First-principles data

hydrogen adatom on CO-precovered iridium (211) (9.1 × 10¹⁴ CO per cm²), slab cell with a surface area of 1.09 nm² / rev-vdW-DF2 (remark: this method missed its lab check on clean surfaces) / formation energy E_f with respect to gaseous H2 -0.45 eV / ΔE_ads relative to the clean surface (positive = weaker adsorption) 0.31 eV
clean (100) facet of MgO, etch step SOCl2(g) → Cl (on 1 Mg) + SOCl (on 2 Mg and 1 O), with the surface's Mg-O parted (SOCl2 breaking its S-Cl bond), A_cell = 1.41 nm² / r2SCAN+rVV10 (remark: so low a frequency is only rough) / lower limit on the imaginary-mode frequency ν_i at the saddle point 99 cm⁻¹